With DD-RSH-CAM, we obtain for monoclinic AgSrI2Br (space group C2, #5) a theoretical band gap E_g of 4.70 eV.

With r2SCAN meta-GGA, we obtain for trigonal Mg2SiO4 (space group P-3m1, #164) (+1.2% uniaxial strain along [11-20]) a theoretical band gap E_g of 5.59 eV. Measurements on unstrained Mg2SiO4 (forsterite, Pnma) find a band gap of 8.4 eV (single crystal).

With rev-vdW-DF2, we obtain for monoclinic ZrTaSi4 (space group Cm, #8) a theoretical band gap E_g of 0.00 eV.

With HSE06 hybrid DFT, we obtain for monoclinic WMoTi6Ge4 (space group C2/m, #12) a theoretical band gap E_g of 0.00 eV.

Calculations on rhombohedral Cd5S2SeTe2 (space group R3m, #160) with B3PW91 yield a theoretical band gap E_g of 1.16 eV.

With HSE06 hybrid DFT, we obtain for tetragonal LiZr5 (space group P4/mmm, #123) a theoretical band gap E_g of 0.00 eV.

With PBE0, we obtain for PbHg2ZnTeS3 (space group Pmm2) a theoretical band gap E_g of 2.40 eV.

Calculations on MAX-phase V2CGe with MS-PBEl yield a theoretical band gap E_g of 0.00 eV. When V2CGe (P63/mmc) is measured, the band gap is 0 eV (MAX phase, a metal, no gap).

Calculations on monoclinic InAlNa4I6 (space group C2/m, #12) with DD-r²SCANH yield a theoretical band gap E_g of 3.33 eV.

Calculations on Co7Al2 (space group P-3m1) with HSE03 yield a theoretical band gap E_g of 0.00 eV.

With HSE06 hybrid DFT, we obtain for hexagonal MgCN2 (space group P63/mmc, #194) a theoretical band gap E_g of 4.97 eV.

With HSE06 hybrid DFT, we obtain for CrP (space group I41md) (on the lattice of VP) a theoretical band gap E_g of 0.00 eV.

Calculations on rhombohedral Zn3Mg2SSe4 (space group R3m, #160) with HSE06 hybrid DFT yield a theoretical band gap E_g of 2.78 eV.

Calculations on tetragonal In3AuNi4 (space group P4/mmm, #123) with HSE12s+SOC yield a theoretical band gap E_g of 0.00 eV.

Calculations on TiSiC2 (space group P-4m2) (-1.5% uniaxial strain along [110], other dimensions held) with HSEsol yield a theoretical band gap E_g of 1.50 eV.

Calculations on Mg3N2 (space group P63/mmc) with DFT (PBEsol) yield a theoretical band gap E_g of 1.33 eV. When Mg3N2 (anti-bixbyite, Ia-3) is measured, the band gap is 2.8 eV.